{"compound": "SrFeSb2O6", "space_group": "R3, No. 146", "system": "fixed CaFeSb2O6 cell", "method": "HSE12s", "calculated band-gap energy [eV]": 2.04}
{"compound": "MnNi6In", "space_group": "P4/mmm", "system": "on the lattice of MnPd6In", "method": "WC", "calculated band-gap energy [eV]": 0.00}